rhombohedral Sb2Te3 in R-3m, rhombohedral, copper-on-antimony substitution (CuSb), in the growth that favours it most, with chemical potentials relative to the elements of -0.14 eV for Cu and -0.33 eV for Sb | r²SCAN+rVV10 with HSE06 band edges (remark: an unsure finite-size correction; not checked against measurements) | formation energy in the -2 charge state with the Fermi level at the valence band maximum 0.32 eV | formation energy (E_F = E_g/2) -0.11 eV
2H-WSe2 in P63/mmc, hexagonal, lithium-on-tungsten substitution (LiW), in the growth that favours it most, with chemical potentials relative to the elements of -2.13 eV for Li and -1.83 eV for W | r²SCAN+rVV10 with HSE06 band edges (remark: not checked against measurements) | formation energy in the +1 charge state with the Fermi level at the valence band maximum 3.33 eV | formation energy in the -2 charge state with the Fermi level at the valence band maximum 4.79 eV | formation energy in the -3 charge state with the Fermi level at the valence band maximum 6.37 eV
ceria (CeO2) in Fm-3m, cubic, tungsten interstitial defect (W_{i}), in the growth that favours it most, with chemical potentials relative to the elements of -0.29 eV for W | r²SCAN with HSE06 band edges (remark: a lower state may be missing; an unsure finite-size correction; not checked against measurements) | formation energy in the +6 charge state with the Fermi level at the valence band maximum -10.54 eV | formation energy in the +5 charge state with the Fermi level at the valence band maximum -9.04 eV | formation energy in the +4 charge state with the Fermi level at the valence band maximum -7.67 eV | formation energy (E_F = E_g/2) -0.41 eV
wurtzite BeO in P63mc, hexagonal, magnesium interstitial defect (Mg_{i}), in the growth that favours it most, with chemical potentials relative to the elements of 0 eV for Mg | r²SCAN with HSE06 band edges (remark: a lower state may be missing; not checked against measurements) | formation energy in the +2 charge state with the Fermi level at the valence band maximum -3.68 eV | formation energy (E_F = E_g/2) 5.89 eV
GaAl7N8 in Cm, Mo on Ga's site, an ordered alloy, in the growth that favours it most, with chemical potentials relative to the elements of -0.16 eV for Mo and -0.27 eV for Ga | r²SCAN with HSE06 band edges (remark: an unsure finite-size correction; not checked against measurements) | formation energy in the +3 charge state with the Fermi level at the valence band maximum -3.06 eV | formation energy in the -3 charge state with the Fermi level at the valence band maximum 19.28 eV
α-GeTe, arsenic-on-germanium substitution (AsGe), in the growth that favours it most, with chemical potentials relative to the elements of -0.05 eV for As and -0.08 eV for Ge | r²SCAN+rVV10 with HSE06 band edges (remark: the defect may not keep this charge in a larger cell; not checked against measurements) | formation energy in the -1 charge state with the Fermi level at the valence band maximum 1.64 eV
zinc-blende AlAs, cobalt interstitial defect (Co_{i}), in the growth that favours it most, with chemical potentials relative to the elements of -0.17 eV for Co | r²SCAN with HSE06 band edges (remark: a lower state may be missing; not checked against measurements) | formation energy in the +2 charge state with the Fermi level at the valence band maximum 0.98 eV | formation energy in the +1 charge state with the Fermi level at the valence band maximum 0.64 eV | formation energy in the 0 charge state with the Fermi level at the valence band maximum 2.47 eV | formation energy in the -1 charge state with the Fermi level at the valence band maximum 4.45 eV | formation energy (E_F = E_g/2) 1.69 eV
bixbyite Y2O3, ruthenium-on-yttrium substitution (RuY), on the 8a site with 6 O neighbours at a mean 2.28 Å, in the growth that favours it most, with chemical potentials relative to the elements of 0 eV for Ru and -6.8 eV for Y | r²SCAN with HSE06 band edges (remark: the defect may not keep this charge in a larger cell; an unsure finite-size correction; not checked against measurements) | formation energy in the +5 charge state with the Fermi level at the valence band maximum -3.52 eV | formation energy in the -5 charge state with the Fermi level at the valence band maximum 27.21 eV
4H-SiC, scandium-on-carbon substitution (ScC), on the 2b site with 4 Si neighbours at a mean 1.88 Å, in the growth that favours it most, with chemical potentials relative to the elements of -1.22 eV for Sc and -0.06 eV for C | r²SCAN with HSE06 band edges (remark: not converged with the cell's size; not checked against measurements) | formation energy in the +2 charge state with the Fermi level at the valence band maximum 5.96 eV | formation energy in the +1 charge state with the Fermi level at the valence band maximum 7.04 eV | formation energy in the -1 charge state with the Fermi level at the valence band maximum 12.82 eV | formation energy in the -2 charge state with the Fermi level at the valence band maximum 16.30 eV | formation energy (E_F = E_g/2) 8.61 eV
cuprite (Cu2O), lanthanum-on-copper substitution (LaCu), in the growth that favours it most, with chemical potentials relative to the elements of -6.88 eV for La and 0 eV for Cu | r²SCAN with HSE06 band edges (remark: not converged with the cell's size; not checked against measurements) | formation energy in the +2 charge state with the Fermi level at the valence band maximum 1.44 eV | formation energy (E_F = E_g/2) 3.47 eV
rutile TiO2 in P42/mnm, Br on O's site, in the growth that favours it most, with chemical potentials relative to the elements of -1.1 eV for Br and -3.71 eV for O | r²SCAN with HSE06 band edges + a polaron self-interaction correction (remark: not converged with the cell's size; not checked against measurements) | formation energy in the 0 charge state with the Fermi level at the valence band maximum 3.37 eV
B-Nb2O5 in C2/c, monoclinic, tantalum interstitial defect (Ta_{i}), in the growth that favours it most, with chemical potentials relative to the elements of -2.84 eV for Ta | r²SCAN with HSE06 band edges (remark: not converged with the cell's size; a lower state may be missing; the guest may have taken a host atom's site; not checked against measurements) | formation energy in the +1 charge state with the Fermi level at the valence band maximum -2.11 eV